SevenNet-l3i5 (machine-learned potential) run on Rb₃Cd₂Cl₇ (I4/mmm) (remark: without LO-TO splitting) finished: maximum zone-center phonon frequency (no LO-TO splitting) = 220 cm⁻¹